First-principles data

## a Ge dangling bond (backed by two O and one Ge) with added H near the interface of GeO2 on Ge(001) (model 2), 1.2 Å into the amorphous GeO2 from interface 1
HISS results
remark: one site in one model; shallow levels aren't counted; a lower structure may be missing
charge state stable for all Fermi levels in the Ge band gap: 0.00 e

## Ge_3≡Ge• + Cl near the HfO2/Ge(001) interface, in the germanium layer, 0.6 Å away from interface 2 with HfO2, bottom (001) face
DFT-HSE06 results
remark: one site in one model; shallow levels aren't counted; a lower structure may be missing; the passivant also bonds to other atoms; includes a wider rearrangement of the stack
charge state stable for all Fermi levels in the Ge band gap: 0.00 e

## Ge DB (back bonds: 2 Ge, 1 O) + F near the SiO2/Ge(001) interface, d_int = 0.6 Å (in Ge, from interface #1)
HISS results
remark: one site in one model; shallow levels aren't counted; a lower structure may be missing
charge state stable for all Fermi levels in the Ge band gap: 0.00 e

## an O vacancy near the interface of Al2O3 on Ge(001), 1.4 Å into the amorphous Al2O3 from interface 1, the upper (001) face of Ge against Al2O3, at a site bonded to 1 Al + 1 Ge
DFT-r2SCAN results
remark: one site in one model; shallow levels aren't counted; includes a wider rearrangement of the stack
charge state stable for all Fermi levels in the Ge band gap: 0.00 e